Calculations on hexagonal Zr2GeTe [No. 194] with r2SCAN yield a ratio of the two largest principal plasma energies (smaller/larger) of 1, a solar absorptivity of a planar surface of 50 %, a T_vis (daylight, 10 nm thick film) of 29 %, a plasmonic quality factor −ε1/ε2 at 633 nm of 0.00, a reflectance at 633 nm of 42 % and a difference in %R between polarizations (λ = 633 nm) of 11 points.